Calculated properties

| Formula | Space group | System | Method | Remark | Result |
|---|---|---|---|---|---|
| rhombohedral ordered In$_{0.4}$Al$_{0.6}$As | R3m | - | DFT (LDA) | - | unit-cell parameter a 4.101 angstrom; c 50.30 angstrom |
| NbMo2 | P-3m1 | Ta substituting for Nb, 11.1% Ta | DFT-r2SCAN | - | N(E) within ~0.4 eV of E$_F$ 0.526 states/eV per atom |
| orthorhombic In$_3$N$_2$As | Imm2 | - | DFT (LDA) | doubtful: it includes the strain energy of another functional's geometry | heat of formation -0.18 eV atom⁻¹ |
| orthorhombic ordered Ba$_{0.5}$Sr$_{0.5}$O$_2$ (100) | Pmn2$_1$ | slab thickness = 10.1 Å | HSE06@PBE | - | VBM depth below vacuum 4.71 eV |
| tetragonal WSi$_2$ (001) | I4/mmm | slab thickness = 3.9 Å | r2SCAN+SOC | doubtful: it includes the strain energy of another functional's geometry | surface energy per unit area 2.57 J/m² |
| HfZrCN | R3m | - | DFT-PBE | - | unit-cell parameter a 3.269 angstrom; c 16.05 angstrom |
| PdNi3 | Pmmm | (110) surface, 8.3 Å film | DFT-PBEsol | - | net magnetization 0.62 μ_B/atom |
| trigonal Sc$_3$InGa$_2$N$_6$ | P3m1 | - | PBEsol0 | doubtful: it includes the strain energy of another functional's geometry | mixing enthalpy with respect to P3m1 ScInN$_2$ and P3m1 ScGaN$_2$ 21.21 meV per atom |
| tetragonal InBP$_2$ | P-4m2 | Zn replacing B, 1 of 8 replaced | DFT-PBE | - | substitution energy -1.45 eV |
| Ga3AlAs2Sb2 | P3m1 | (11-20) surface, 10.5 Å film | DFT-PBEsol | - | electron affinity 4.04 eV |
| B11 TiCu (100) | - | slab thickness = 7.8 Å | DFT-PBEsol | - | theoretical E$_g$ 0.00 eV |
| monoclinic TiVSi$_4$ | P2$_1$/m | Mo replacing vanadium, 1 of 4 replaced | SevenNet-l3i5 (machine-learned potential) | - | substitution energy -0.06 eV |
| rhombohedral ordered Ga$_{0.5}$Al$_{0.5}$As (11-20) | R3m | slab thickness = 6.0 Å | DFT-HSE06 | - | electron affinity 4.73 eV |
| monoclinic GeSi$_2$N$_4$ | Pm | neutral vacant N site (site 2 of 8), simulation box of 28 atoms | DFT-PBE | doubtful | net magnetic moment of the simulation cell (spin only) 0.958 μ_B |
| Ge3N4 | I-43d | - | DFT-PBEsol | - | theoretical largest energy gap near the Fermi level 1.890 eV; theoretical HOMO-LUMO energy gap ΔE$_{HL}$ 1.890 eV |
| PtSSe | - | As replacing S in a sheet, As doping level: 25% | LDA+SOC | - | N(E) within ~0.4 eV of E$_F$ 0.434 states/eV per atom |
| tetragonal TiN | I4/mmm | F replacing N, doped at 1 in 16, biaxially strained by +0.75% in the (001) plane | DFT-r2SCAN | - | N(E) within ~0.4 eV of E$_F$ 0.400 states/eV per atom |
| orthorhombic ordered In$_{0.375}$Al$_{0.5}$Ga$_{0.125}$As | Amm2 | - | PET-OMAD-S (machine-learned potential) | - | heat of formation -0.32 eV atom⁻¹ |
| Cu3Au-type PdAu$_3$ | - | neutral vacant Au site, Au-rich limit, 32-atom supercell | DFT-PBEsol | - | formation energy E$_f$ 1.16 eV |
| tetragonal ordered TiW$_{0.5}$Mo$_{0.5}$Al$_6$ | I4/mmm | - | DFT-PBE | - | N(E) within ~0.4 eV of E$_F$ 0.336 states/eV per atom |
| tetragonal CdSiBi$_2$ | I-42d | - | DFT-r2SCAN | - | volume per atom 33.6 Å³/atom |
| trigonal InGa$_2$P$_3$ (11-20) | P3m1 | slab thickness = 5.9 Å | PET-OMat-S (machine-learned potential) | - | surface energy per unit area 0.67 J/m² |
| trigonal ordered Mg$_{0.5}$Zn$_{0.5}$O | P3m1 | Li replacing Mg (site 1 of 3), 1 of 9 replaced | PBEsol+U | doubtful | net magnetic moment of the simulation cell (spin only) 0.044 μ_B; maximum local spin moment 0.005 μ_B |
| trigonal Si$_6$Ge$_5$Sn | P3m1 | neutral Ge self-interstitial, simulation box of 36 atoms | DFT-PBE | - | maximum atomic displacement in the host lattice 2.247 angstrom |
| tetragonal Pd$_6$ZnAl | P4/mmm | - | DFT-PBE | doubtful | N(E) within ~0.4 eV of E$_F$ 0.764 states/eV per atom |
| tetragonal AgInSe$_2$ (110) | - | slab thickness = 4.3 Å | DFT-r2SCAN | - | electron affinity 3.89 eV |
| ThPd$_2$Si$_2$ | - | (100) surface slab, film thickness ~10 Å | DFT-PBEsol | - | work function 4.18 eV |
| monoclinic HfNbTe$_4$ | P2/m | - | MS2 | - | N(E) within ~0.4 eV of E$_F$ 0.536 states/eV per atom |
| trigonal PdTe$_2$ (10-10) | P-3m1 | slab thickness = 3.5 Å | DFT-PBEsol | - | electron affinity 4.41 eV |
| HfZrS3Te | Cm | sheet, 2 layers | DFT-r2SCAN | doubtful | electron affinity 5.09 eV |
| trigonal ordered Hg$_{0.5}$Zn$_{0.5}$S$_{0.5}$Se$_{0.5}$ (11-20) | P3m1 | slab thickness = 8.0 Å | DFT-HSE06 | - | theoretical E$_g$ 2.20 eV |
| monoclinic CdZn$_6$O$_7$ | C2/m | - | r2SCAN+D3(BJ)-ATM | - | theoretical largest energy gap near the Fermi level 1.212 eV; theoretical HOMO-LUMO energy gap ΔE$_{HL}$ 1.212 eV |